formula	space group	method	electrical resistivity along the a axis at 300 K [micro-ohm cm]	c-axis resistivity at 300 K [micro-ohm cm]
antiperovskite Mn3NiN	Pm-3m, no. 221	DFT (PBEsol)	140	360
Ca2IrAl3	P63/mmc	DFT (r2SCAN)	41	42